DFT results

* one Ru atom on free-standing monolayer 1H-MoS2 with two neighbouring S vacancies in the upper face: HSE06+rVV10 on r2SCAN+rVV10 geometries (remark: not checked against measurements; from below, a trap on the path costs more to leave) barrier to pass through the sheet from where it lands (from above) 3.26 eV, barrier to pass through the sheet from where it lands (from below) 1.23 eV
* bare alpha-Al$_{2}$O$_{3}$ (0001), Cl atom (bonded to Al of the surface) of reacted Cl2 (split into Cl (on O) and Cl (on Al)), at a coverage of 0.73/nm²: r2SCAN ΔSCF on r2SCAN+rVV10 geometries (remark: not checked against measurements; other products may be lower) core-level Cl 2p3/2 binding-energy shift (relative to Cl bonded to Cl in gaseous Cl2) -5.14 eV, initial-state part of the Cl 2p3/2 shift (relative to Cl bonded to Cl in gaseous Cl2) -4.02 eV, final-state (screening) part of the Cl 2p3/2 shift (relative to Cl bonded to Cl in gaseous Cl2) -1.12 eV
* one carbon atom introduced into the amorphous TaN structure, in one cell, at the highest saddle of the easiest endless path, with nearby atoms N 1.37, Ta 2.04, Ta 2.26, Ta 2.27 Å away: DFT-r2SCAN (remark: a learned potential made the glass) Bader charge of C -0.39 e, rough partial volume of C 7.6 Å³, largest displacement of a host atom (one of Ta) 0.33 Å
* free-standing (101) slab of polar orthorhombic (Pca21) ZrO$_{2}$ with 7 cation layers, polar axis: c, adsorbates: none: HSE06 on r2SCAN+rVV10 geometries (remark: not checked against measurements; it may have no barrier to the lower form; only metastable; the k-mesh can miss a band edge) ionisation energy (polarization's positive face) 5.71 eV, ionisation energy (polarization's negative face) 7.27 eV, electron affinity (polarization's positive face) 1.92 eV, electron affinity (polarization's negative face) 3.49 eV, computed band gap (counting any surface states) 3.78 eV
* bare Ge(100), with buckled dimers (p(2×2)), N atom (in C2H6N; bonded to 2 C, and to Ge of the surface) of the adsorbed product of the step Hf(NMe2)4 → Hf(NMe2)3* + NMe2*, coverage 0.78 per nm²: PBEsol ΔSCF on r2SCAN+rVV10 geometries (remark: its lab check passed, but had no case like this; the product may have lower forms) core-level N 1s binding energy (from the vacuum level of the adsorbate-free surface, calibrated to one measured line) 402.69 eV
* one W atom on free-standing graphene with a four-atom hole (one C and its three neighbours), where it lands: r2SCAN+rVV10 (remark: this method missed its lab check) distance from the sheet's mid-plane 0.00 Å
* rupture of the Si–Cl bond of the post-halogen-etch silicon model cluster Si(SiH$_{3}$)$_{3}$–Cl by HF(aq), associative attack at 1 molar etchant, with 3 more water molecules included explicitly: ωB97M-V/SMD//B3LYP-D4 (remark: this method missed its lab check; no saddle was found, so a constrained structure stands in for it) Gibbs energy of the second transition state relative to the separated reactants (Si-Cl breaks, 25 °C) 61.2 kJ/mol
* CH$_{3}$OH adsorbate on Mo(321): r2SCAN+rVV10//rev-vdW-DF2 (remark: the same calculation in rev-vdW-DF2 missed its lab check on binding energies) harmonic free energy of adsorption at 10 Pa (200 °C) 0.00 eV, harmonic free energy of adsorption at 10 Pa (300 °C) 0.23 eV, harmonic free energy of adsorption at 10 Pa (400 °C) 0.47 eV
* anatase TiO$_{2}$(101) after O-to-F exchange of 7.8 O atoms/nm² (2 F per O removed), starting from the clean surface, removal of one surface atom as TiF4(g), surface unit cell of 1.16 nm²: rev-vdW-DF2//r2SCAN+rVV10 (remark: not checked against measurements; a rebuilt layer, which a real surface needn't reach; an upper bound) removal energy (at the easiest site found, with any ligands taken from the surface) 1.06 eV
* gaseous Si(SiCl3), name: (trichlorosilyl)silicon: ωB97M-V//ωB97X-D3(BJ) ground-state spin multiplicity 2
* CuAu-ordered Ga$_{0.5}$Al$_{0.5}$As, interstitial W atom (W$_\text{i}$), alloy with an ordered atomic arrangement: r2SCAN with HSE06 band edges (remark: a lower state may be missing; spin-orbit coupling matters here, and is left out; less sure for a partly filled d or f shell; a charge may not be stable; an unsure finite-size correction) transition level above valence band (+3/+2) 0.01 eV, transition level below conduction band (+3/+2) 1.84 eV
* F$_{2}$ at bare θ-TaN(0001) with Ta termination, coverage 1.12 per nm², reacted: split into 2 × F (on Ta), 1 F-F bond opened: vdW-DF2 (remark: the surface is metastable, as it has a lower form) shortest bond from adsorbate F to surface Ta 2.24 Å
* MgO in Fm-3m, Hf on Mg's site, charge +2: DFT-HSE06 distance from Hf to O (the 6 nearest O) 2.06 Å, stretching force constant between Hf and O (the 6 nearest O) 7.0 eV/Å²
* pair of neutral Ne and Ge atoms in vacuum, lowest-lying state found, central collision (b = 0), energy in the centre-of-mass frame: scalar-relativistic CCSD(T) (remark: not checked against measurements; less sure, as one determinant describes the pair poorly) distance of closest approach (at 300 eV) 0.645 Å
* V_O with added S near the a-Al$_{2}$O$_{3}$/a-InGaZnO$_{4}$ interface, 6.4 angstroms inside the InGaZnO$_{4}$ (amorphous) from interface 1: HISS (remark: one site in one model; the defect moves or rebonds away from this site; a lower structure may be missing; its depth differs with its charge; not checked against measurements) passivation reaction energy (negative if exothermic) exchanging atoms with orthorhombic S8 (Fermi level at mid-gap of amorphous InGaZnO4) 1.06 eV, passivation reaction energy (negative if exothermic) from H2S, releasing H2 (Fermi level at mid-gap of amorphous InGaZnO4) 1.56 eV
* NiCl$_{2}$ bulk in R-3m, etch reaction NiCl2(s) + 2 PF3(g) → NiCl2(PF3)2(g): rev-vdW-DF2//r2SCAN+rVV10 (remark: only r2SCAN+rVV10 has a lab check's verdict) overall reaction energy per atom removed 0.17 eV